DFT results

GGA-PBEsol predicts that cubic Sc8N7 (space group Fm-3m, #225) (wavelength: 555, thickness: 200) has a least plasma energy over polarisations of 2.92 eV, a ratio of the second-greatest to the greatest of the three principal plasma energies of 1, a reflectance at 555 nm of 31 %, a plasmonic quality −ε1/ε2 at 555 nm of 0.00, a lightness L* of 62 and a redness a* of -1.

r2SCAN+rVV10 predicts that tetragonal NaCuSeF (space group P4/nmm, #129) has a least plasma energy over polarisations of 0.48 eV, a ratio of the second-greatest to the greatest of the three principal plasma energies of 1, a share of sunlight that a flat surface absorbs of 68 %, a transmittance of daylight through a film 10 nm thick of 63 %, a plasmonic quality −ε1/ε2 at 1064 nm of 0.57 and a reflectance at 1064 nm of 59 %.

r²SCAN gives Na2CrO2 (space group P-3m1) (wavelength: 633, thickness: 10) a least plasma energy over polarisations of 0.04 eV, a ratio of the second-greatest to the greatest of the three principal plasma energies of 0.99, a width of the clear window above the lowest plasmon of 1.00 eV, a reflectance at 633 nm of 51 %, a plasmonic quality −ε1/ε2 at 633 nm of 0.09 and a lightness L* of 60.

r2SCAN+rVV10 gives rhombohedral Ba4Bi3HgO12 (space group R-3c, #167) a least plasma energy over polarisations of 2.63 eV, a ratio of the second-greatest to the greatest of the three principal plasma energies of 0.96, a share of sunlight that a flat surface absorbs of 77 %, a transmittance of daylight through a film 200 nm thick of 8 %, a plasmonic quality −ε1/ε2 at 555 nm of 0.00 and a reflectance at 555 nm of 17 %.

r²SCAN predicts that rhombohedral Ti5Ge2N8 (space group R-3m, #166) has a least plasma energy over polarisations of 0.20 eV, a ratio of the second-greatest to the greatest of the three principal plasma energies of 1, a share of sunlight that a flat surface absorbs of 44 %, a transmittance of daylight through a film 200 nm thick of 4 %, a plasmonic quality −ε1/ε2 at 555 nm of 0.00 and a reflectance at 555 nm of 12 %.

r²SCAN gives Ge4Mo3N9 (space group P-6m2) a least plasma energy over polarisations of 0.00 eV, a ratio of the second-greatest to the greatest of the three principal plasma energies of 1, a share of sunlight that a flat surface absorbs of 71 %, a transmittance of daylight through a film 200 nm thick of 7 %, a plasmonic quality −ε1/ε2 at 555 nm of 0.00 and a reflectance at 555 nm of 29 %.

r2SCAN+rVV10 gives orthorhombic Na3SnBi2 (space group Pmma, #51) a least plasma energy over polarisations of 2.79 eV, a ratio of the second-greatest to the greatest of the three principal plasma energies of 1, a share of sunlight that a flat surface absorbs of 26 %, a transmittance of daylight through a film 10 nm thick of 71 %, a plasmonic quality −ε1/ε2 at 1064 nm of 5.54 and a reflectance at 1064 nm of 85 %.

r²SCAN predicts that orthorhombic Li2Ti3O6 (space group Fddd, #70) has a least plasma energy over polarisations of 1.32 eV, a ratio of the second-greatest to the greatest of the three principal plasma energies of 0.96, a share of sunlight that a flat surface absorbs of 61 %, a transmittance of daylight through a film 200 nm thick of 56 %, a plasmonic quality −ε1/ε2 at 555 nm of 0.00 and a reflectance at 555 nm of 5 %.

r2SCAN+rVV10 gives trigonal ZnB4N4 (space group P-3m1, #164) a least plasma energy over polarisations of 0.00 eV, a ratio of the second-greatest to the greatest of the three principal plasma energies of 1, a share of sunlight that a flat surface absorbs of 67 %, a transmittance of daylight through a film 10 nm thick of 78 %, a plasmonic quality −ε1/ε2 at 1550 nm of 2.89 and a reflectance at 1550 nm of 63 %.

r²SCAN predicts that CaSc4O6 (space group Cmcm) has a least plasma energy over polarisations of 0.85 eV, a ratio of the second-greatest to the greatest of the three principal plasma energies of 0.86, a share of sunlight that a flat surface absorbs of 48 %, a transmittance of daylight through a film 10 nm thick of 89 %, a plasmonic quality −ε1/ε2 at 633 nm of 1.75 and a reflectance at 633 nm of 72 %.

r²SCAN predicts that LiCu2Si (space group Fm-3m) has a least plasma energy over polarisations of 7.76 eV, a ratio of the second-greatest to the greatest of the three principal plasma energies of 1, a share of sunlight that a flat surface absorbs of 30 %, a transmittance of daylight through a film 10 nm thick of 72 %, a plasmonic quality −ε1/ε2 at 633 nm of 1.72 and a reflectance at 633 nm of 65 %.

GGA-PBEsol gives ZnIn22SnO32 (space group P-42m) (wavelength: 555, thickness: 200) a least plasma energy over polarisations of 2.42 eV, a ratio of the second-greatest to the greatest of the three principal plasma energies of 1, a reflectance at 555 nm of 7 %, a plasmonic quality −ε1/ε2 at 555 nm of 0.00, a lightness L* of 32 and a redness a* of 4.

GGA-PBEsol gives Sr6NiIn2 (space group P-62m) (wavelength: 633, thickness: 10) a least plasma energy over polarisations of 1.53 eV, a ratio of the second-greatest to the greatest of the three principal plasma energies of 0.60, a reflectance at 633 nm of 58 %, a plasmonic quality −ε1/ε2 at 633 nm of 0.56, a lightness L* of 80 and a redness a* of 1.

GGA-PBEsol gives MgCu2 (space group Fd-3m) (wavelength: 800, thickness: 10) a least plasma energy over polarisations of 7.44 eV, a ratio of the second-greatest to the greatest of the three principal plasma energies of 1, a reflectance at 800 nm of 90 %, a plasmonic quality −ε1/ε2 at 800 nm of 3.88, a lightness L* of 89 and a redness a* of 1.

GGA-PBEsol gives half-Heusler MgAuSn (wavelength: 633, thickness: 10) a least plasma energy over polarisations of 6.63 eV, a ratio of the second-greatest to the greatest of the three principal plasma energies of 1, a reflectance at 633 nm of 30 %, a width of the hyperbolic range of photon energy of 0.00 eV, a contrast of the reflectance between polarisations at 633 nm of 0 points and a redness a* less yellowness b* of 33.

r²SCAN predicts that orthorhombic CaTm5MgS8 (space group Immm, #71) has a least plasma energy over polarisations of 4.07 eV, a ratio of the second-greatest to the greatest of the three principal plasma energies of 0.96, a share of sunlight that a flat surface absorbs of 53 %, a transmittance of daylight through a film 200 nm thick of 11 %, a plasmonic quality −ε1/ε2 at 555 nm of 0.00 and a reflectance at 555 nm of 7 %.

r²SCAN gives orthorhombic CdBi2O (space group Pmna, #53) (wavelength: 1550, thickness: 10) a least plasma energy over polarisations of 0.92 eV, a ratio of the second-greatest to the greatest of the three principal plasma energies of 0.62, a reflectance at 1550 nm of 68 %, a plasmonic quality −ε1/ε2 at 1550 nm of 0.00, a lightness L* of 90 and a redness a* of 0.00.

r2SCAN+rVV10 predicts that cubic Ba2SnSbO6 (space group Fm-3m, #225) has a least plasma energy over polarisations of 3.67 eV, a ratio of the second-greatest to the greatest of the three principal plasma energies of 1, a share of sunlight that a flat surface absorbs of 59 %, a transmittance of daylight through a film 10 nm thick of 95 %, a plasmonic quality −ε1/ε2 at 633 nm of 0.00 and a reflectance at 633 nm of 9 %.

r²SCAN gives tetragonal Ca3YCu4O8 (space group I4/mmm, #139) a least plasma energy over polarisations of 0.46 eV, a ratio of the second-greatest to the greatest of the three principal plasma energies of 1, a share of sunlight that a flat surface absorbs of 60 %, a transmittance of daylight through a film 10 nm thick of 89 %, a plasmonic quality −ε1/ε2 at 633 nm of 0.00 and a reflectance at 633 nm of 43 %.

r2SCAN+rVV10 gives AlHf4Se4S4 (space group F-43m) a least plasma energy over polarisations of 1.84 eV, a ratio of the second-greatest to the greatest of the three principal plasma energies of 1, a share of sunlight that a flat surface absorbs of 74 %, a transmittance of daylight through a film 200 nm thick of 13 %, a plasmonic quality −ε1/ε2 at 555 nm of 0.00 and a reflectance at 555 nm of 23 %.

r²SCAN gives tetragonal CaTh4P5 (space group I4/m, #87) a least plasma energy over polarisations of 3.86 eV, a ratio of the second-greatest to the greatest of the three principal plasma energies of 0.81, a share of sunlight that a flat surface absorbs of 58 %, a transmittance of daylight through a film 200 nm thick of 3 %, a plasmonic quality −ε1/ε2 at 555 nm of 0.00 and a reflectance at 555 nm of 29 %.

r²SCAN gives MgSc5Ti13N20 (space group P1) (wavelength: 633, thickness: 10) a least plasma energy over polarisations of 2.36 eV, a ratio of the second-greatest to the greatest of the three principal plasma energies of 0.77, a reflectance at 633 nm of 20 %, a plasmonic quality −ε1/ε2 at 633 nm of 0.00, a lightness L* of 50 and a redness a* of 4.

r²SCAN predicts that trigonal Ac4IrCSeI (space group P3m1, #156) (wavelength: 633, thickness: 10) has a least plasma energy over polarisations of 0.18 eV, a ratio of the second-greatest to the greatest of the three principal plasma energies of 1, a reflectance at 633 nm of 30 %, a plasmonic quality −ε1/ε2 at 633 nm of 0.00, a lightness L* of 63 and a redness a* of 2.

r²SCAN gives monoclinic Y2HfN3 (space group C2/m, #12) a least plasma energy over polarisations of 5.18 eV, a ratio of the second-greatest to the greatest of the three principal plasma energies of 0.98, a share of sunlight that a flat surface absorbs of 40 %, a transmittance of daylight through a film 10 nm thick of 94 %, a plasmonic quality −ε1/ε2 at 633 nm of 1.73 and a reflectance at 633 nm of 60 %.

r²SCAN gives monoclinic CaY2S3 (space group C2/m, #12) a least plasma energy over polarisations of 4.19 eV, a ratio of the second-greatest to the greatest of the three principal plasma energies of 0.99, a share of sunlight that a flat surface absorbs of 33 %, a transmittance of daylight through a film 10 nm thick of 87 %, a plasmonic quality −ε1/ε2 at 633 nm of 2.88 and a reflectance at 633 nm of 77 %.

r²SCAN predicts that rhombohedral In2Ga3O7 (space group R-3m, #166) has a least plasma energy over polarisations of 0.89 eV, a ratio of the second-greatest to the greatest of the three principal plasma energies of 1, a share of sunlight that a flat surface absorbs of 57 %, a transmittance of daylight through a film 10 nm thick of 98 %, a plasmonic quality −ε1/ε2 at 633 nm of 0.00 and a reflectance at 633 nm of 7 %.

r2SCAN+rVV10 predicts that trigonal Rb2HfTe2F (space group P-3m1, #164) has a least plasma energy over polarisations of 0.40 eV, a ratio of the second-greatest to the greatest of the three principal plasma energies of 1, a share of sunlight that a flat surface absorbs of 71 %, a transmittance of daylight through a film 200 nm thick of 3 %, a plasmonic quality −ε1/ε2 at 555 nm of 0.00 and a reflectance at 555 nm of 21 %.